Within r2SCAN+rVV10, C17H14AgClN2O5 in P2_1/m is found to have a b-axis hole effective mass of 0.93 m_e and a hole effective mass along the c axis of 29 m_e.